[r2SCAN meta-GGA] tetragonal AlFe7 in I4/mmm, (1 1 0)-oriented surface: surface energy = 2.35 J/m²
[r2SCAN+rVV10] cubic SnTi3 in Pm-3m, (1 1 1)-oriented surface: surface energy = 1.79 J/m²
[r2SCAN+rVV10] BiHgO2Cl in P21/m, (101) surface: surface energy = 0.48 J/m²
[r2SCAN meta-GGA] orthorhombic silver metasilicate (Ag2SiO3) in P212121, (0 1 0)-oriented surface: surface energy = 0.81 J/m²